Calculated properties

According to TASK, beta-GaSe (ε_[0001] = -0.5%, uniaxial) has a median energy of the optical transitions of 5.982 eV.